First-principles data

crystal	case	theory	remark	static relative permittivity εr (lowest principal value)	intermediate principal static dielectric constant	largest principal component of the total (electronic + ionic) static dielectric tensor
perovskite SrHfO3 supercell of 8 formula units with 1 Hf replaced by Mg and another 1 by W	lowest-energy arrangement found, stress-free relaxation, SG P-1, pseudocubic axes chosen so a ≤ b ≤ c, single domain at 0 K with strain fixed	r2SCAN+rVV10 with PBEsol's Born charges and ε∞	this method missed its lab check	27.2	33.5	43.3
BaTiO3 in the perovskite structure with 4 La and 4 Al substituting for Ba and Ti, respectively, per 8 f.u.	SQS (one configuration), zero-stress relaxation, monoclinic Cc, pseudocubic a ≤ b ≤ c, single domain at 0 K, constant strain (clamped)	LDA	the same calculation in r2SCAN+rVV10 missed its lab check	49.6	54.7	81.9